Ru(acac)(CO) on Ru(10$\bar{1}$1), acac: acetylacetonate by rev-vdW-DF2 -> shortest bond from adsorbate Ru to surface Ru 2.52 Å, shortest bond from adsorbate C to surface Ru 2.15 Å, shortest bond from adsorbate O to surface Ru 2.08 Å, longest C-C bond length within the adsorbate 1.52 Å, longest Ru-O bond length within the adsorbate 2.10 Å, longest C-O bond length within the adsorbate 1.43 Å